DFT results

Compound, Space group, Method, Result
YZnSi, "I41md, No. 109", r2SCAN, 4d-projected local density of states at the Fermi level per eV per yttrium atom 0.78; 3d-projected local density of states at the Fermi level per eV per zinc atom 0.016; 3p-projected local density of states at the Fermi level per eV per silicon atom 0.15
Y2Au4Zn5, "Fmmm, No. 69", r2SCAN, 4d-projected local density of states at the Fermi level per eV per yttrium atom 0.66; 5d-projected local density of states at the Fermi level per eV per gold atom 0.036; 3d-projected local density of states at the Fermi level per eV per zinc atom 0.005
Sc4TaIr5, P4/mmm, r2SCAN, 3d-projected local density of states at the Fermi level per eV per scandium atom 0.23; 5d-projected local density of states at the Fermi level per eV per tantalum atom 0.93; 5d-projected local density of states at the Fermi level per eV per iridium atom 0.48
Na4PaHf3S8, "R-3m, No. 166", r2SCAN, 6d-projected local density of states at the Fermi level per eV per protactinium atom 0.30; 5f-projected local density of states at the Fermi level per eV per protactinium atom 1.11; 5d-projected local density of states at the Fermi level per eV per hafnium atom 0.82; 3p-projected local density of states at the Fermi level per eV per sulfur atom 0.067
Y8RhGa3, "P63mc, No. 186", r2SCAN, 4d-projected local density of states at the Fermi level per eV per yttrium atom 0.095; 4d-projected local density of states at the Fermi level per eV per rhodium atom 0.036; 4s-projected local density of states at the Fermi level per eV per gallium atom 0.002; 4p-projected local density of states at the Fermi level per eV per gallium atom 0.033
Hf3Pt4, R-3, r2SCAN, 5d-projected local density of states at the Fermi level per eV per hafnium atom 0.59; 5d-projected local density of states at the Fermi level per eV per platinum atom 0.17
Ca2MgSi2, "P4/mbm, No. 127", r2SCAN, 3d-projected local density of states at the Fermi level per eV per calcium atom 0.46; 3p-projected local density of states at the Fermi level per eV per silicon atom 0.55
MnNbTe2, Cmce, r²SCAN+rVV10, 3d-projected local density of states at the Fermi level per eV per manganese atom 0.16; 4d-projected local density of states at the Fermi level per eV per niobium atom 0.56; 5s-projected local density of states at the Fermi level per eV per tellurium atom 0.003; 5p-projected local density of states at the Fermi level per eV per tellurium atom 0.11
Dy2Au2Sn, "P42/mnm, No. 136", r2SCAN, 5d-projected local density of states at the Fermi level per eV per dysprosium atom 0.46; 5d-projected local density of states at the Fermi level per eV per gold atom 0.038; 5s-projected local density of states at the Fermi level per eV per tin atom 0.028; 5p-projected local density of states at the Fermi level per eV per tin atom 0.27
La2Y3Si4, "P21/c, No. 14", r2SCAN, 5d-projected local density of states at the Fermi level per eV per lanthanum atom 0.91; 4f-projected local density of states at the Fermi level per eV per lanthanum atom 0.079; 4d-projected local density of states at the Fermi level per eV per yttrium atom 0.95; 3p-projected local density of states at the Fermi level per eV per silicon atom 0.18
Ho6Zn23, "Fm-3m, No. 225", r2SCAN, 5d-projected local density of states at the Fermi level per eV per holmium atom 0.74; 3d-projected local density of states at the Fermi level per eV per zinc atom 0.008
RhRuTe6, P-1, r²SCAN+rVV10, 4d-projected local density of states at the Fermi level per eV per rhodium atom 0.24; 4d-projected local density of states at the Fermi level per eV per ruthenium atom 0.63; 5s-projected local density of states at the Fermi level per eV per tellurium atom 0.025; 5p-projected local density of states at the Fermi level per eV per tellurium atom 0.43